{"formula": "clean (110) surface of tungsten", "case": "Co atom (in C5H5Co; bonded to 5 C, and to 4 W of the surface) of the adsorbed product of the step Co(C5H5)(CO)* → Co(C5H5)* + CO* (earlier: CoCp(CO)2 dissociates at its bond to CO), adsorbed at a surface density of 0.88 × 10¹⁴ per cm²", "xc": "PBEsol ΔSCF on r2SCAN+rVV10 geometries", "remark": "not checked against measurements; the product may have lower forms; less sure for a transition metal in a compound", "core-level Co 2p3/2 binding-energy shift (relative to Co bonded to 7 C in gaseous CoCp(CO)2, after adding the adsorbate-free surface's work function) [eV]": -2.73}